- tetragonal Ge2 Hf1 O8 Zr1 (P422, no. 89): DFT (r2SCAN) (remark: doubtful) orientationally averaged effective hole mass (harmonic average) 2.095 m_0
- monoclinic tungsten molybdenum oxide (WMoO₄) (Cm, no. 8): DFT (PBE) orientationally averaged effective hole mass (harmonic average) 0.491 m_0
- triclinic Br5 Cl3 Zr2 (P1, no. 1): DFT (LDA) (remark: doubtful) orientationally averaged effective hole mass (harmonic average) 1.245 m_0
- monoclinic Mo1 S3 Se3 W2 (Cm, no. 8): rev-vdW-DF2 orientationally averaged effective hole mass (harmonic average) 0.828 m_0
- monoclinic Pb4 S2 Se1 Te1 (C2/m, no. 12): revTPSS (remark: doubtful) orientationally averaged effective hole mass (harmonic average) 0.134 m_0
- YInAlN3 (Cm): DFT (PBE) (remark: doubtful) orientationally averaged effective hole mass (harmonic average) 1.917 m_0
- BPC2 (P2221): vdW-DF-cx orientationally averaged effective hole mass (harmonic average) 0.296 m_0
- monoclinic C10 Ge1 Si8 Sn1 (Pm, no. 6): DFT (LDA) orientationally averaged effective hole mass (harmonic average) 0.620 m_0
- rhombohedral Mg1 Pb1 S1 Se1 (R3m, no. 160): DFT (PBE) orientationally averaged effective hole mass (harmonic average) 0.301 m_0
- MgZnCdO3 (Cm): DFT (PBEsol) orientationally averaged effective hole mass (harmonic average) 0.549 m_0, alloy formation enthalpy from the Cm parent compounds MgZn₂O₃ and MgCd₂O₃ 0.944 meV/atom
- hexagonal Mo1 S1 Se1 (P6₃mc, no. 186), isolated sheet, 2L: DFT (r2SCAN) orientationally averaged effective hole mass (harmonic average) 1.123 m_0
- O1-NiO₂ (P3̄m1, no. 164), isolated sheet, 2L: PBE+D3(BJ) (remark: doubtful) orientationally averaged effective hole mass (harmonic average) 3.154 m_0
- monoclinic magnesium titanium tin oxide (Mg₂TiSn₃O₁₀) (Cm, no. 8): DFT (r2SCAN) (remark: doubtful) orientationally averaged effective hole mass (harmonic average) 2.761 m_0
- triclinic Ba4 S5 Se3 (P1, no. 1): DFT (LDA) orientationally averaged effective hole mass (harmonic average) 1.258 m_0, G_Hill 12.88 GPa, polycrystalline Young's modulus (Hill) 35.13 GPa, maximum zone-centre vibrational frequency of the computational cell 440.3 cm-1, alloy formation enthalpy from the C2/c parent compounds BaSe₂ and BaS₂ 15.34 meV/atom, Poisson's ratio (Voigt–Reuss–Hill average) 0.363
- monoclinic O1 S2 Sb2 (C2/m, no. 12), isolated sheet, 1-layer: optB88-vdW (remark: doubtful) orientationally averaged effective hole mass (harmonic average) 2.194 m_0
- rhombohedral Cs1 H6 K1 O6 Sn1 (R3, no. 146): DFT (PBE) (remark: doubtful) orientationally averaged effective hole mass (harmonic average) 3.712 m_0